TASK predicts that AlCr2TiC2 (space group P63/mmc, #194) has a density of states within about 0.4 eV of the Fermi level of 0.412 states/eV per atom, a spin polarisation near the Fermi level of 34.31 % and a largest spin moment on one atom of 2.157 μB.
HSE06 gives Pd9Fe7 (space group I4/mmm, #139) (+0.5% biaxial strain parallel to (110)) (remark: not the ground state) a density of states within about 0.4 eV of the Fermi level of 0.197 states/eV per atom, a spin polarisation near the Fermi level of 8.93 % and a largest spin moment on one atom of 3.552 μB.